Computed values

formula	symmetry	method	remark	total energy with respect to the P4mm-ordered phase [meV per atom]
Co2AgCu	Pmma	SevenNet-l3i5 (machine-learned potential)	-	-12.79
K2Mg2SbBi	P21/m	rSCAN	doubtful: it includes the strain energy of another functional's geometry	-0.449
tetragonal AuPtTaMg	I-4m2	vdW-DF3-opt2	doubtful: it includes the strain energy of another functional's geometry	9.306